ordered Ga3.5Al3.5O9 (R32) | r2SCAN+rVV10 | mass density 4.16 g/cc | energy relative to competing phases 97 meV/atom | energy of cohesion 5.67 eV atom⁻¹